Relaxed structures from a DFT study of an ordered monolayer of the thiol C6H5F9S (R-SH → RS* + ½ H2, R = 1H,1H,2H,2H-perfluorohexyl) on bare Rh(111)

They can include metastable forms, forms that only their symmetry keeps from distorting, and reference structures, such as a clean host or a free molecule. Many lattices were held, and may come from another functional. Learned potentials proposed many of the starting structures, and made any amorphous part.

A slab (12 C, 18 F, 8 H, 40 Rh and 2 S atoms), relaxed in rev-vdW-DF2 with the first 20 atoms held:
80
Lattice="-9.3749 6.9591 0 -2.6785 -4.6394 0 0 0 36" pbc="T T F"
Rh -2.678 -3.093 1
Rh -6.696 -0.773 1
Rh -4.018 -0.773 1
Rh -1.339 -0.773 1
Rh -10.714 1.546 1
Rh -8.036 1.546 1
Rh -5.357 1.546 1
Rh -2.678 1.546 1
Rh -9.375 3.866 1
Rh -6.696 3.866 1
Rh -5.357 -1.546 3.187
Rh -2.679 -1.546 3.187
Rh -9.375 0.773 3.187
Rh -6.696 0.773 3.187
Rh -4.018 0.773 3.187
Rh -1.339 0.773 3.187
Rh -10.714 3.093 3.187
Rh -8.036 3.093 3.187
Rh -5.357 3.093 3.187
Rh -9.375 5.413 3.187
Rh -4.015 -2.317 5.353
Rh -8.036 -0.002 5.399
Rh -5.359 0.003 5.359
Rh -2.682 0.002 5.372
Rh -12.047 2.319 5.352
Rh -9.361 2.318 5.364
Rh -6.692 2.317 5.36
Rh -4.012 2.325 5.369
Rh -10.709 4.636 5.376
Rh -8.028 4.638 5.352
Rh -2.672 -3.098 7.522
Rh -3.985 -0.772 7.52
Rh -1.334 -0.771 7.531
Rh -10.745 1.545 7.513
Rh -5.369 1.526 7.52
Rh -6.68 3.874 7.523
Rh -6.707 -0.782 7.639
Rh -8.041 1.527 7.635
Rh -2.668 1.524 7.621
Rh -9.386 3.877 7.605
S -5.818 -1.857 9.471
S -8.496 2.856 9.452
H -5.109 1.348 9.887
H -10.604 1.672 9.908
H -10.895 4.184 10.385
C -4.415 1.932 10.524
C -9.892 2.259 10.522
H -5.847 3.549 10.718
F -0.746 0.352 11.117
H -3.838 1.228 11.146
C -10.559 3.472 11.163
H -9.434 1.597 11.272
C -5.158 2.972 11.357
H -7.129 -0.961 11.82
H -9.851 4 11.821
C -2.405 -3.888 11.967
F -3.411 -1.744 12.04
F -6.917 1.461 11.965
C -5.95 2.323 12.476
F -7.401 4.196 12.587
F -11.511 1.994 12.789
C -2.944 -2.736 12.868
F -2.349 0.786 13.223
F -5.126 1.56 13.273
C -6.675 3.35 13.394
F -1.897 -2.233 13.595
F -5.488 -1.203 13.66
F -8.788 2.344 13.832
C -4.068 -3.129 13.877
F -5.714 4.086 14.029
C -7.651 2.771 14.467
C -4.792 -1.929 14.568
F -3.531 -3.901 14.864
F -8.592 4.91 15.019
F -7.071 1.71 15.097
F -3.903 -1.119 15.183
F -5.658 -2.407 15.486
C -8.095 3.782 15.575
F -9.061 3.203 16.323
F -7.062 4.106 16.38

A slab (12 C, 18 F, 8 H, 40 Rh and 2 S atoms), relaxed in rev-vdW-DF2 with the first 20 atoms held:
80
Lattice="0 -9.2788 0 6.6964 -2.3197 0 0 0 36" pbc="T T F"
Rh 4.018 -10.052 1
Rh 0 -7.732 1
Rh 2.679 -7.732 1
Rh 5.357 -7.732 1
Rh 1.339 -5.413 1
Rh 4.018 -5.413 1
Rh 0 -3.093 1
Rh 2.679 -3.093 1
Rh 5.357 -3.093 1
Rh 1.339 -0.773 1
Rh 5.357 -10.825 3.187
Rh 1.339 -8.505 3.187
Rh 4.018 -8.505 3.187
Rh 0 -6.186 3.187
Rh 2.679 -6.186 3.187
Rh 5.357 -6.186 3.187
Rh 1.339 -3.866 3.187
Rh 4.018 -3.866 3.187
Rh 0 -1.546 3.187
Rh 2.679 -1.546 3.187
Rh 2.674 -9.281 5.35
Rh 0.003 -4.635 5.334
Rh 5.357 -9.269 5.358
Rh 1.339 -6.955 5.36
Rh 4.024 -6.952 5.358
Rh 2.676 -4.64 5.37
Rh 5.365 -4.642 5.379
Rh 1.337 -2.328 5.389
Rh 4.016 -2.33 5.355
Rh 6.685 -2.321 5.369
Rh 4.01 -10.016 7.508
Rh 0.009 -7.749 7.513
Rh 2.67 -7.742 7.533
Rh 4.005 -5.428 7.511
Rh 1.331 -0.747 7.529
Rh 5.311 -7.755 7.599
Rh 1.382 -5.456 7.582
Rh 2.704 -3.051 7.624
Rh 5.369 -3.062 7.644
Rh 0.02 -3.04 7.597
S 0.014 -4.656 9.158
S 4.014 -3.187 9.498
H 4.289 -10.031 9.798
H 1.888 -1.192 10.354
C 4.019 -1.601 10.462
C 6.625 -7.024 10.992
H 4.656 -6.111 11.045
C 2.664 -1.366 11.123
H 6.294 -8.04 11.25
H 6.002 -4.95 11.158
H 4.821 -1.723 11.207
F 3.006 -8.283 11.332
H 0.959 -4.55 11.35
C 5.661 -5.949 11.472
H 2.368 -2.24 11.731
F 0.38 -9.153 11.936
C 2.729 -9.442 12.047
C 1.416 -9.195 12.844
F 1.068 -6.843 12.876
F 3.745 -9.609 12.96
C 5.55 -5.982 12.984
F 4.928 -3.693 13
F 3.31 -5.2 13.065
F 5.122 -7.22 13.402
C 4.567 -4.906 13.534
F 0.089 -3.448 13.568
C 1.351 -7.894 13.708
F 1.222 -0.99 13.667
F 2.552 -7.671 14.307
F 5.777 -10.635 14.359
C 0.274 -7.903 14.842
F 3.154 -2.77 14.915
C 4.51 -4.749 15.088
F 0.136 -6.651 15.326
F 2.143 -4.639 15.482
F 5.644 -4.111 15.498
C 3.283 -3.928 15.608
F 4.461 -5.977 15.679
F 0.651 -8.716 15.85
F 3.47 -3.634 16.912

A slab (12 C, 18 F, 8 H, 40 Rh and 2 S atoms), relaxed in rev-vdW-DF2 with the first 20 atoms held:
80
Lattice="-9.3749 6.9591 0 -2.6785 -4.6394 0 0 0 36" pbc="T T F"
Rh -2.678 -3.093 1
Rh -6.696 -0.773 1
Rh -4.018 -0.773 1
Rh -1.339 -0.773 1
Rh -10.714 1.546 1
Rh -8.036 1.546 1
Rh -5.357 1.546 1
Rh -2.678 1.546 1
Rh -9.375 3.866 1
Rh -6.696 3.866 1
Rh -5.357 -1.546 3.187
Rh -2.679 -1.546 3.187
Rh -9.375 0.773 3.187
Rh -6.696 0.773 3.187
Rh -4.018 0.773 3.187
Rh -1.339 0.773 3.187
Rh -10.714 3.093 3.187
Rh -8.036 3.093 3.187
Rh -5.357 3.093 3.187
Rh -9.375 5.413 3.187
Rh -0.001 -0.002 5.342
Rh -4.015 -2.324 5.365
Rh -1.344 -2.317 5.381
Rh -8.024 -0.011 5.362
Rh -5.355 -0.002 5.362
Rh -2.675 -0.005 5.367
Rh -9.381 2.315 5.369
Rh -6.687 2.314 5.358
Rh -4.013 2.318 5.384
Rh -8.04 4.644 5.374
Rh -3.997 -0.787 7.538
Rh -8.04 1.555 7.503
Rh -2.692 1.553 7.51
Rh -9.342 3.847 7.523
Rh -6.694 3.86 7.526
Rh -2.682 -3.063 7.595
Rh -6.701 -0.785 7.632
Rh -1.379 -0.791 7.607
Rh -10.664 1.514 7.609
Rh -5.35 1.565 7.619
S -0.02 0.009 9.196
S -5.746 0.253 9.438
H -7.98 1.062 10.015
H -6.508 3.069 10.33
H -3.77 -2.354 10.544
C -7.029 0.972 10.57
C -2.892 -4.301 11.002
C -6.579 2.316 11.137
H -2.258 1.095 11.189
C -3.9 -3.179 11.268
H -11.253 2.925 11.338
H -7.146 0.222 11.368
H -0.51 -0.617 11.459
H -5.592 2.227 11.623
F -8.819 2.995 11.572
F -7.22 5.102 11.995
C -7.586 2.782 12.172
F -4.287 -0.377 12.364
C -3.643 -2.64 12.664
F -2.353 -2.143 12.722
F -5.876 -1.831 12.897
C -7.203 4.086 12.921
C -4.572 -1.48 13.136
F -7.748 1.804 13.13
F -5.925 3.927 13.388
F -3.736 -3.659 13.59
F -9.382 4.669 13.651
F -10.418 2.219 14.035
C -8.112 4.495 14.124
F -4.954 1.256 14.392
C -4.426 -1.087 14.648
F -3.112 -0.819 14.902
C -10.422 1.165 14.881
F -6.573 -0.092 15.024
C -5.251 0.154 15.121
F -8.1 3.506 15.063
F -4.831 -2.134 15.423
F -9.22 1.052 15.479
F -8.68 6.028 15.831
F -4.947 0.401 16.413

A slab (6 C, 9 F, 4 H, 24 Rh and 1 S atoms), relaxed in rev-vdW-DF2 with the first 12 atoms held:
44
Lattice="-6.6964 2.3197 0 -2.6785 -4.6394 0 0 0 36" pbc="T T F"
Rh -5.357 -3.093 1
Rh -2.679 -3.093 1
Rh -6.696 -0.773 1
Rh -4.018 -0.773 1
Rh -1.339 -0.773 1
Rh -5.357 1.546 1
Rh -4.018 -3.866 3.187
Rh -8.036 -1.547 3.187
Rh -5.357 -1.547 3.187
Rh -2.679 -1.547 3.187
Rh -6.696 0.773 3.187
Rh -4.018 0.773 3.187
Rh -4.011 -2.323 5.348
Rh -2.675 -4.631 5.364
Rh -6.69 -2.318 5.358
Rh -1.34 -2.313 5.363
Rh -5.351 -0.003 5.363
Rh -2.684 0.007 5.374
Rh -6.711 -0.766 7.519
Rh -1.317 -0.794 7.506
Rh -5.347 1.536 7.526
Rh -5.372 -3.085 7.579
Rh -2.645 -3.114 7.607
Rh -4.02 -0.737 7.571
S -4.006 -2.54 9.318
H -1.494 -0.111 10.296
H -3.81 0.874 10.495
C -4.325 -3.743 10.717
F -6.151 -1.262 11.057
C -3.053 1.02 11.286
H -3.55 -3.538 11.466
C -6.002 -2.291 11.971
H -3.196 0.22 12.036
F -5.628 1.806 12.064
F -1.565 -2.505 12.411
C -7.292 -2.328 12.843
F -4.947 -1.935 12.793
C -7.779 -0.965 13.432
F -4.396 1.447 13.884
F -3.254 -4.135 14.033
F -6.734 -0.316 14.019
C -2.218 -3.396 14.503
F -2.668 -2.152 14.786
F -8.46 -1.638 15.639

A slab (6 C, 9 F, 4 H, 24 Rh and 1 S atoms), relaxed in rev-vdW-DF2 with the first 12 atoms held:
44
Lattice="-6.6964 2.3197 0 -2.6785 -4.6394 0 0 0 36" pbc="T T F"
Rh -5.357 -3.093 1
Rh -2.679 -3.093 1
Rh -6.696 -0.773 1
Rh -4.018 -0.773 1
Rh -1.339 -0.773 1
Rh -5.357 1.546 1
Rh -4.018 -3.866 3.187
Rh -8.036 -1.547 3.187
Rh -5.357 -1.547 3.187
Rh -2.679 -1.547 3.187
Rh -6.696 0.773 3.187
Rh -4.018 0.773 3.187
Rh -4.012 -2.319 5.347
Rh -2.683 -4.635 5.368
Rh -6.686 -2.322 5.364
Rh -1.34 -2.321 5.357
Rh -5.354 -0.002 5.362
Rh -2.683 0.008 5.378
Rh -6.702 -0.766 7.517
Rh -1.311 -0.787 7.503
Rh -5.354 1.539 7.527
Rh -5.393 -3.113 7.58
Rh -2.651 -3.125 7.599
Rh -4.034 -0.764 7.586
S -3.848 -2.234 9.306
H -1.022 -1.53 10.026
H -3.206 -0.362 10.69
C -3.057 -1.444 10.81
C -1.585 -1.817 10.938
H -8.16 -0.584 11.076
F -5.417 1.307 11.397
H -3.647 -1.812 11.662
F -0.989 0.281 11.89
C -0.977 -1.09 12.12
C -6.196 0.847 12.434
F -6.089 -0.52 12.464
F -5.994 -3.299 13.087
F -1.725 -1.312 13.255
F -8.367 -1.865 13.74
C -5.625 1.409 13.778
C -4.151 1.008 14.1
F -4.069 -0.322 14.32
F -6.375 0.958 14.823
F -6.432 -2.98 15.213

A slab (6 C, 9 F, 4 H, 24 Rh and 1 S atoms), relaxed in rev-vdW-DF2 with the first 12 atoms held:
44
Lattice="-6.6964 2.3197 0 -2.6785 -4.6394 0 0 0 36" pbc="T T F"
Rh -5.357 -3.093 1
Rh -2.679 -3.093 1
Rh -6.696 -0.773 1
Rh -4.018 -0.773 1
Rh -1.339 -0.773 1
Rh -5.357 1.546 1
Rh -4.018 -3.866 3.187
Rh -8.036 -1.547 3.187
Rh -5.357 -1.547 3.187
Rh -2.679 -1.547 3.187
Rh -6.696 0.773 3.187
Rh -4.018 0.773 3.187
Rh -2.678 -4.635 5.36
Rh -6.698 -2.315 5.371
Rh -4.007 -2.317 5.354
Rh -8.025 0.002 5.361
Rh -5.353 0.001 5.356
Rh -2.669 0 5.375
Rh -5.347 -3.092 7.528
Rh -2.71 -3.1 7.524
Rh -4.009 -0.778 7.524
Rh -5.327 1.553 7.501
Rh -6.683 -0.787 7.609
Rh -1.35 -0.768 7.621
S -7.446 0.325 9.457
H -5.404 1.692 9.747
H -4.834 -0.688 10.372
C -6.061 1.096 10.42
C -5.276 -0.004 11.12
H -6.54 1.793 11.125
F -5.916 -3.404 11.158
F -2.941 -1.46 11.809
H -5.931 -0.6 11.776
C -4.15 0.565 11.958
C -3.386 -0.548 12.736
F -3.905 -4.175 12.782
F -4.626 1.486 12.872
F -7.671 0.119 13.515
F -4.287 -1.171 13.559
C -2.166 -0.11 13.599
C -1.443 -1.26 14.375
F -2.567 0.809 14.52
F -7.09 1.588 15.042
F -2.269 -1.852 15.259

A slab (6 C, 9 F, 4 H, 28 Rh and 1 S atoms), relaxed in rev-vdW-DF2 with the first 14 atoms held:
48
Lattice="-1.3393 6.9591 0 -5.3571 -4.6394 0 0 0 36" pbc="T T F"
Rh -5.357 -3.093 1
Rh -4.018 -0.773 1
Rh -1.339 -0.773 1
Rh -5.357 1.546 1
Rh -2.679 1.546 1
Rh -4.018 3.866 1
Rh -1.339 3.866 1
Rh -5.357 -1.546 3.187
Rh -2.679 -1.546 3.187
Rh -4.018 0.773 3.187
Rh -1.339 0.773 3.187
Rh -5.357 3.093 3.187
Rh -2.679 3.093 3.187
Rh -1.339 5.413 3.187
Rh -4.018 2.318 5.334
Rh -4.011 -2.319 5.366
Rh -5.363 0.003 5.365
Rh -2.677 0.006 5.367
Rh -6.692 2.316 5.363
Rh -1.341 2.312 5.364
Rh -2.687 4.636 5.369
Rh -5.377 -3.08 7.524
Rh -4.025 -0.789 7.524
Rh -1.339 -0.774 7.537
Rh -1.32 3.872 7.528
Rh -5.407 1.524 7.601
Rh -2.634 1.516 7.607
Rh -4.018 3.921 7.594
S -4.025 2.308 9.169
F -4.342 -2.354 10.793
C -4.105 1.97 10.986
H -6.282 2.059 10.951
H -3.937 0.886 11.064
H -3.257 2.504 11.432
C -5.444 2.353 11.606
C -4.23 -3.13 11.929
F -1.094 3.755 11.861
F -1.201 1.174 12.29
F -3.112 -2.68 12.609
H -5.554 1.805 12.557
C -5.466 -2.83 12.829
C -5.834 -1.321 13
F -4.699 -0.578 13.185
F -5.238 -3.368 14.07
F -1.873 4.9 14.095
F -2.493 2.788 14.192
C -1.428 3.625 14.203
F -0.781 3.497 15.378

A slab (6 C, 9 F, 4 H, 28 Rh and 1 S atoms), relaxed in rev-vdW-DF2 with the first 14 atoms held:
48
Lattice="-1.3393 6.9591 0 -5.3571 -4.6394 0 0 0 36" pbc="T T F"
Rh -5.357 -3.093 1
Rh -4.018 -0.773 1
Rh -1.339 -0.773 1
Rh -5.357 1.546 1
Rh -2.679 1.546 1
Rh -4.018 3.866 1
Rh -1.339 3.866 1
Rh -5.357 -1.546 3.187
Rh -2.679 -1.546 3.187
Rh -4.018 0.773 3.187
Rh -1.339 0.773 3.187
Rh -5.357 3.093 3.187
Rh -2.679 3.093 3.187
Rh -1.339 5.413 3.187
Rh -4.018 -2.322 5.333
Rh -5.351 -0.001 5.368
Rh -2.688 -0.006 5.369
Rh -0.005 0.002 5.367
Rh -4.018 2.32 5.358
Rh -1.333 2.311 5.372
Rh -2.68 4.631 5.357
Rh -1.324 -0.771 7.525
Rh -5.364 1.525 7.523
Rh -2.688 1.553 7.531
Rh -1.367 3.878 7.526
Rh -5.41 -3.12 7.607
Rh -4.021 -0.724 7.611
Rh -3.998 3.851 7.579
S -4.007 -2.324 9.214
H -3.332 2.838 10.15
C -3.298 -2.573 10.916
H -2.565 -1.758 11.017
H -4.74 2.209 11.047
C -3.985 3.012 11.026
F -1.663 1.344 11.282
H -4.125 -2.424 11.624
F -2.151 3.906 12.242
C -3.129 2.926 12.272
C -2.396 1.559 12.425
F -3.348 0.572 12.51
F -1.42 6.625 12.719
F -3.886 3.139 13.406
F -5.759 -2.321 13.497
C -1.429 1.425 13.646
C -0.775 0.018 13.832
F -1.709 -0.923 14.082
F -2.101 1.712 14.796
F -6.615 2.388 14.873

A slab (6 C, 9 F, 4 H, 28 Rh and 1 S atoms), relaxed in rev-vdW-DF2 with the first 14 atoms held:
48
Lattice="-1.3393 6.9591 0 -5.3571 -4.6394 0 0 0 36" pbc="T T F"
Rh -5.357 -3.093 1
Rh -4.018 -0.773 1
Rh -1.339 -0.773 1
Rh -5.357 1.546 1
Rh -2.679 1.546 1
Rh -4.018 3.866 1
Rh -1.339 3.866 1
Rh -5.357 -1.546 3.187
Rh -2.679 -1.546 3.187
Rh -4.018 0.773 3.187
Rh -1.339 0.773 3.187
Rh -5.357 3.093 3.187
Rh -2.679 3.093 3.187
Rh -1.339 5.413 3.187
Rh -4.014 -2.321 5.354
Rh -5.363 0.008 5.368
Rh -2.682 0.002 5.351
Rh -4.027 2.32 5.356
Rh -1.339 2.319 5.352
Rh -2.688 4.634 5.368
Rh -1.337 6.95 5.362
Rh -5.39 -3.079 7.502
Rh -4.023 -0.771 7.521
Rh -1.364 -0.784 7.529
Rh -2.648 1.526 7.531
Rh -1.332 3.879 7.524
Rh -5.369 1.536 7.635
Rh -4.01 3.872 7.62
S -4.529 2.632 9.469
H -3.898 -1.547 9.927
H -5.485 -3.665 9.967
C -4.53 -3.544 10.511
C -4.3 -2.068 10.82
H -5.264 -1.592 11.06
F -2.553 0.216 11.092
H -5.917 2.798 11.422
F -3.47 4.553 11.768
C -3.366 -1.821 11.983
C -3.133 -0.297 12.229
F -4.361 0.298 12.389
F -1.659 2.284 12.594
F -3.875 -2.38 13.139
F -0.972 -0.37 13.232
C -2.239 0.105 13.443
C -2.122 1.645 13.698
F -3.315 2.176 14.037
F -2.734 -0.449 14.585
F -1.252 1.85 14.71
